First-principles data

clean AlN(10$\bar{1}$0), surface Al atom (bonded to 3 N, and to O of the adsorbate; 0.1 Å above the adsorbate-free surface's top heavy atom) beside intact adsorbed acetylacetone (enol), adsorbed at an areal density of 1.08/nm²; HSE06 ΔSCF on r²SCAN+rVV10 geometries (remark: its lab check passed, but had no case like this; at best metastable, as a reacted form is lower); ΔBE(Al 2p3/2) vs. the substrate peak: 0.93 eV
bare, unpassivated amorphous Al$_2$O$_3$, surface Al atom (bonded to 3 O, and to O of the adsorbate; 0.2 Å below the adsorbate-free surface's top heavy atom) beside adsorbed atomic O, adsorbed at an areal density of 0.90/nm²; HSE06 ΔSCF on r²SCAN+rVV10 geometries (remark: one small patch, and a learned potential made the glass); ΔBE(Al 2p3/2) vs. the substrate peak: -0.10 eV
bare RuAl(110), surface Al atom (bonded to 6 Ru and Al, and to F of the adsorbate; 0.2 Å above the adsorbate-free surface's top heavy atom; one of 2 alike) beside intact adsorbed MoF6, coverage 1.00 per nm²; r²SCAN ΔSCF on r²SCAN+rVV10 geometries (remark: its lab check passed, but had no case like this; partly dissociated, with a bond stretched by over 18%; at best metastable, as a reacted form is lower); ΔBE(Al 2p3/2) vs. the substrate peak: 0.73 eV; Al 2p3/2 core-level shift excluding final-state screening, relative to the same line of the substrate: 0.76 eV; final-state (screening) contribution to the Al 2p3/2 binding energy shift from the substrate line: -0.03 eV
amorphous SiO$_2$ with 4.1 OH groups/nm², Al atom (in C2H5Al; bonded to C, and to 2 O of the surface) of the adsorbed product of the step O-H* + O-AlEt2* → (O)2AlEt* + C2H6 (earlier: AlEt3 monomer binds at O-H and loses Et as C2H6), adsorbed at an areal density of 0.69/nm²; r²SCAN ΔSCF on r²SCAN+rVV10 geometries (remark: not checked against measurements; one small patch, and a learned potential made the glass; the surface is metastable, as it has a lower form; the product may have lower forms); binding-energy shift of the Al 2p3/2 photoelectron peak relative to the Al site with 3 Al–C bonds in the gas-phase AlEt3 precursor: 1.66 eV; initial-state part of the Al 2p3/2 shift (relative to Al bonded to 3 C in gaseous AlEt3): 1.88 eV; final-state (screening) part of the Al 2p3/2 shift (relative to Al bonded to 3 C in gaseous AlEt3): -0.22 eV
clean NiAl(110), Al atom (bonded to 3 Cl, and to Ni of the surface) of intact adsorbed AlCl3, adsorbed at an areal density of 1.08/nm²; r²SCAN ΔSCF on r²SCAN+rVV10 geometries (remark: not checked against measurements); shift in Al 2p3/2 core ionisation energy (binding energy plus adsorbate-free surface work function) relative to aluminum attached to 3 Cl in AlCl$_3$ gas: -3.87 eV; initial-state Al 2p3/2 binding energy shift (vs. Al bound to 3 Cl in gaseous AlCl$_3$, work function of the adsorbate-free surface added): -1.00 eV; core-hole screening part of ΔE$_B$(Al 2p3/2) relative to Al coordinated by 3 Cl in AlCl$_3$(g), with the adsorbate-free work function Φ added: -2.87 eV